First-principles data

| formula | space group | method | bulk modulus B_0 [GPa] |
|---|---|---|---|
| Au2Cd intermetallic | Immm, no. 71 | DFT-PBEsol | 136 |